Within r2SCAN+D3(BJ), tungsten hafnium vanadium sulfide (W2HfVS8) [Pmm2] (1:1 superlattice) is found to have a ΔE_f of -1.08 eV per atom.

Within PET-OMat-S (machine-learned potential), MgRuZn intermetallic [Amm2] is found to have a ΔE_f of 0.02 eV per atom.

potassium aluminum indium antimonide (K2AlInSb2) [Cm] (3:3 superlattice) was studied in TPSS (remark: doubtful: it includes the strain energy of another functional's geometry), where its ΔE_f equals -0.31 eV per atom.

Within HSE06 hybrid DFT, Cs2PdBi2 [Cmcm] is found to have a ΔE_f of -0.52 eV per atom.

L21 NbCo2Ga was studied in RPA@PBEsol (remark: doubtful: it includes the strain energy of another functional's geometry), where its ΔE_f equals -0.31 eV per atom.

ScSbIn2O6 [R3] (1:1 superlattice) was studied in vdW-DF-cx, where its ΔE_f equals -2.14 eV per atom.

Within HSE06 hybrid DFT, La4GeSi3 [Pmm2] is found to have a ΔE_f of -0.85 eV per atom.

Within r2SCAN+rVV10, hafnium tantalum tungsten silicide (Hf2TaWSi2) [Pmn21] (2:2 superlattice) is found to have a ΔE_f of -0.75 eV per atom.